Calculated properties

## bare Cu(111) vs. β-Si₃N₄(0001) (6.0 nm⁻² OH, 6.0 nm⁻² NH), initial uptake of (cyclopentadienyl)tris(dimethylamido)hafnium with no inhibitor, gas-phase precursor at a pressure of 10 Pa
transition-state theory on rev-vdW-DF2//r2SCAN+rVV10 (no better than guessing on published processes) results
remark: this method missed its lab check on sticking probabilities; first steps on ideal surfaces, not a film's selectivity; the slab has a lower form; this approach missed its lab check on selectivity; uptake on Cu(111) may be too high; uptake on hydroxylated Si3N4 may be too high
log10 of the uptake rate on Cu(111) over that on hydroxylated Si3N4 (150 °C): -1.6
log10 of the uptake rate on Cu(111) over that on hydroxylated Si3N4 (250 °C): -2.5
log10 of the uptake rate on Cu(111) over that on hydroxylated Si3N4 (350 °C): -2.9